DFT results

Compound; Symmetry; Case; Method; Volume per atom [Å³/atom]
Y2Bi2PCl; P3m1; -; PBE+D3(BJ); 28.0
In2SbCl; Pmn21; -; PBEsol; 28.7
Fe2Co3Au3; Pmmm; at 8 GPa; PBE; 13.3
Sn5Te4; I4/mmm; -; PBEsol; 31.4
Ca5NiCu4; P21/m; -; PBE; 23.6
ordered Sr0.5Ca0.5RuO3; I-42m; -3% uniaxial strain along [100]; SevenNet-l3i5 (machine-learned potential); 12.0
TiNbO4; I-4m2; +1.5% uniaxial strain along [001]; PBEsol; 12.2
Ge2STe; Cm; -2% biaxial strain in the (001) plane; PBEsol; 22.1